Task: estimate the r²SCAN+rVV10 result for the band of the symmetric C-H stretch of CH3 bonded to O (one mode per cell) at the reacting site after the step O-H* + Hf(MeCp)2Me(OMe) → O-Hf(MeCp)Me(OMe)* + MeCpH on α-cristobalite SiO$_2$(101) with a single-silanol density of 4.9 nm⁻² (1.6 nm² cell) (remark: not checked against measurements; the product may have lower forms).
Answer: IR intensity per cell from the dynamic dipole normal to the surface 1.7 km/mol